Computed values

ordered Hf0.5Zr0.5O2 (I41/a, no. 88) was studied in DFT-PBEsol, where its lattice constant a equals 5.048 Å and its lattice constant c equals 10.31 Å. Within r2SCAN+D3(BJ), a Bi_Te center (site 3 of 3) in In2Sb2Se3Te3 (P1, no. 1) (substituted fraction x = 1/9) is found to have a lattice constant a of 4.108 Å, a lattice constant b of 7.187 Å, a lattice constant c of 10.17 Å, a mean distance from the doped site to its 3 nearest neighbours of 2.972 Å and a change in volume per atom of 0.244 %. Within DFT-r2SCAN, a Zr_Sc center (12-fold site) in Sc3Zn9Al2 (C2/m, no. 12) (substituted fraction x = 1/6) is found to have a lattice constant a of 12.75 Å, a lattice constant b of 9.199 Å, a lattice constant c of 4.081 Å, a mean distance from the doped site to its 12 nearest neighbours of 3.056 Å and a change in volume per atom of -0.212 %. A P_S center in a sheet of NbS2H (substituted fraction x = 1/18) was studied in DFT-HSE06, where its lattice constant a equals 3.321 Å, its height between the outermost atoms equals 3.248 Å, its mean distance from the doped site to its 6 nearest neighbours equals 2.453 Å and its change in area per atom equals 0.653 %. Within DFT-PBEsol, ReGa3 (P42/mnm) is found to have a lattice constant a of 6.467 Å, a lattice constant c of 7.006 Å, a density of 8.964 g/cm³, a mean distance to the nearest neighbour of 2.495 Å and a shortest distance between two atoms of 2.491 Å. Within DFT-PBEsol, a film, in (100) orientation, of BaZrN2 (≈10-Å-thick layer) is found to have a lattice constant a of 4.138 Å, a lattice constant b of 8.320 Å, a mean distance to the nearest neighbour of 2.188 Å and a height between the outermost atoms of 8.255 Å. La4Cu4O4SSe3 (P4mm) was studied in DFT-PBEsol, where its lattice constant a equals 5.658 Å and its lattice constant c equals 8.563 Å. Within DFT-r2SCAN, a B_C center in Ti2GaC MAX phase (substituted fraction x = 1/8) is found to have a lattice constant a of 3.078 Å, a lattice constant c of 13.39 Å, a mean distance from the doped site to its 6 nearest neighbours of 2.153 Å and a change in volume per atom of 0.908 %. A Mo_Nb center in NbSe2Cl2 (P-1, no. 2) (substituted fraction x = 1/6) was studied in r2SCAN+D3(BJ), where its lattice constant a equals 6.399 Å, its lattice constant b equals 6.520 Å, its lattice constant c equals 7.284 Å and its change in volume per atom equals 0.582 %. Within DFT-r2SCAN, Re substituting for Mg in Mg2SiO4 (Fd-3m) (1 in 8) is found to have a lattice constant a of 8.126 Å, a mean distance from the doped site to its 6 nearest neighbours of 2.142 Å and a change in volume per atom of 2.364 %. Within DFT-r2SCAN, a Bi_Nb center in Cr2Ti3NbN6 (P3m1, no. 156) (substituted fraction x = 1/4) is found to have a lattice constant a of 3.015 Å, a lattice constant c of 14.85 Å, a mean distance from the doped site to its 6 nearest neighbours of 2.373 Å and a change in volume per atom of 2.350 %. Within DFT-HSE06, Cs5CuSb2 (R-3m, no. 166) is found to have a lattice constant a of 6.501 Å and a lattice constant c of 29.83 Å. Ru2RhCoAl4 (R3m, no. 160) was studied in DFT-r2SCAN, where its lattice constant a equals 4.165 Å and its lattice constant c equals 20.43 Å. TiV3C2P2 (P3m1, no. 156) was studied in DFT-r2SCAN, where its lattice constant a equals 3.092 Å, its lattice constant c equals 10.99 Å, its density equals 5.234 g/cm³, its mean distance to the nearest neighbour equals 2.166 Å and its shortest distance between two atoms equals 2.071 Å. A Ga_Si center in FeCoSi (Pnma, no. 62) (12.5% Ga doping) was studied in DFT-PBEsol, where its lattice constant a equals 4.813 Å, its lattice constant b equals 3.757 Å, its lattice constant c equals 7.065 Å, its mean distance from the doped site to its 10 nearest neighbours equals 2.456 Å and its change in volume per atom equals 1.630 %. Within DFT-r2SCAN, In3Ga3As4Sb2 (Pmm2) is found to have a lattice constant a of 4.266 Å, a lattice constant b of 4.271 Å and a lattice constant c of 18.20 Å. Within DFT-PBEsol, Ba2Au3AgGa4 (C222, no. 21) is found to have a lattice constant a of 6.515 Å, a lattice constant b of 6.522 Å and a lattice constant c of 10.42 Å. Within DFT-HSE06, Si substituting for C (site 1 of 2) in NaLa2C3O9F (P-6m2) (1 in 9) is found to have a lattice constant a of 5.159 Å, a lattice constant c of 8.659 Å, a mean distance from the doped site to its 3 nearest neighbours of 1.561 Å and a change in volume per atom of 2.145 %. ScMo2Al4 (I4/mmm, no. 139) was studied in DFT-r2SCAN, where its lattice constant a equals 6.606 Å, its lattice constant c equals 5.293 Å, its density equals 4.958 g/cm³, its mean distance to the nearest neighbour equals 2.644 Å and its shortest distance between two atoms equals 2.594 Å. Within DFT-r2SCAN, a Te_S center (next to 3 Co and 1 S) in Co3CuS8 (R-3, no. 148) (substituted fraction x = 1/16) is found to have a lattice constant a of 7.965 Å, a lattice constant c of 9.612 Å, a mean distance from the doped site to its 4 nearest neighbours of 2.452 Å and a change in volume per atom of 3.263 %. Within DFT-r2SCAN, a Se_P center in In2Ga2PAs3 (Pm, no. 6) (substituted fraction x = 1/4) is found to have a lattice constant a of 5.820 Å, a lattice constant b of 4.171 Å, a lattice constant c of 8.311 Å, a mean distance from the doped site to its 4 nearest neighbours of 2.635 Å and a change in volume per atom of 1.836 %. Within DFT-r2SCAN, a Mg_Si center in Co2AlSi2 (P-3m1, no. 164) (8.33% Mg doping) is found to have a lattice constant a of 3.909 Å, a lattice constant c of 4.632 Å, a mean distance from the doped site to its 11 nearest neighbours of 2.627 Å and a change in volume per atom of 1.904 %. Within DFT-r2SCAN, an Ir_Nb center (6-fold site) in Nb3Si2 (P4/mbm, no. 127) (substituted fraction x = 1/18) is found to have a lattice constant a of 6.761 Å, a lattice constant c of 3.457 Å, a mean distance from the doped site to its 6 nearest neighbours of 2.523 Å and a change in volume per atom of -0.503 %. Within r2SCAN+D3(BJ), Ta2NbMoS8 (Pmm2, no. 25) is found to have a lattice constant a of 3.289 Å, a lattice constant b of 12.23 Å and a lattice constant c of 5.711 Å. Within DFT-r2SCAN, Ge substituting for P (site 2 of 2) in Al7P4As3 (R3) (1 in 12) is found to have a lattice constant a of 10.45 Å, a lattice constant c of 9.634 Å, a mean distance from the doped site to its 4 nearest neighbours of 2.438 Å and a change in volume per atom of 0.784 %. Within DFT-r2SCAN, a Ni_Sn center in CoSn2 (cobalt distannide) (I4/mcm, no. 140) (25% Ni doping) is found to have a lattice constant a of 6.253 Å, a lattice constant c of 5.272 Å, a mean distance from the doped site to its 15 nearest neighbours of 3.209 Å and a change in volume per atom of -4.710 %. Within r2SCAN+D3(BJ), a Nb_Ta center in ZrTaSe2Te2 (P-3m1, no. 164) (14.3% Nb doping) (remark: doubtful: the cells may differ in a second way, such as a distortion that only some of them made, so their differences needn't come from the stated change) is found to have a lattice constant a of 3.742 Å, a lattice constant c of 13.00 Å, a mean distance from the doped site to its 6 nearest neighbours of 2.848 Å and a change in volume per atom of 0.520 %. Within DFT-r2SCAN, a S_O center in CuRh2O4 (I41/amd, no. 141) (substituted fraction x = 1/16) is found to have a lattice constant a of 6.134 Å, a lattice constant c of 8.404 Å, a mean distance from the doped site to its 4 nearest neighbours of 2.191 Å and a change in volume per atom of 2.743 %. SrAu2Ag2 (I4/mmm) was studied in DFT-r2SCAN, where its lattice constant a equals 4.188 Å and its lattice constant c equals 12.92 Å. Within DFT-r2SCAN, Sc3Cu (Pnma, no. 62) is found to have a lattice constant a of 6.248 Å, a lattice constant b of 8.813 Å and a lattice constant c of 6.073 Å. Ti5P3 (P63/mcm, no. 193) was studied in DFT-r2SCAN, where its lattice constant a equals 7.263 Å and its lattice constant c equals 5.049 Å. Experimentally, it has a = 7.238 Å (Mn5Si3 type). Within DFT-r2SCAN, a Mg_Ta center in Ba2LaTaO6 (R-3, no. 148) (substituted fraction x = 1/4) is found to have a lattice constant a of 6.157 Å, a lattice constant c of 14.76 Å, a mean distance from the doped site to its 6 nearest neighbours of 2.098 Å and a change in volume per atom of -0.287 %.